First-principles data

Formula	Case	Theory	Remark	Reacting H-C distance at the transition state [Å]	Reacting Ru-O distance at the transition state [Å]	Reacting O-H distance at the transition state [Å]	Reacting Ru-C distance at the transition state [Å]
non-crystalline SiO$_2$ with 4.1 surface OH groups per square nanometer	reaction O-H* + Ru(PhEt)(Et-chd) → O-Ru(PhEt)(Et-chd·H)* (Ru(PhEt)(Et-chd) = (1-ethyl-1,4-cyclohexadiene)(ethylbenzene)ruthenium) at a full inhibitor layer of acetic acid (bound by AcOH + OH* → C2H3O2* + H2O; 3.4 per nm²), 1.45 nm² surface unit cell	r²SCAN+rVV10	a spectator ligand has slipped on or left its metal; an unconfirmed saddle; one patch of a glass that a learned potential made; the slab has a lower form	1.46	2.72	1.33	2.24